Computed values

[DFT (PBE)] LiMnO2 in P-1, -4.5% biaxial strain in the (001) plane: net moment = 0.0 μB per atom